Task: estimate the DD-r2SCAN result for Nᵢ in baddeleyite-type hafnia (spin state with total moment 0 μB for defect charge +1 and 1 μB for defect charge 0, metastable form of the defect at charge +1) (remark: a lower electronic state was found; from an extrapolated curve; such values missed their lab check).
Answer: relaxation energy in charge state 0, from the equilibrium geometry of charge state +1 5.18 eV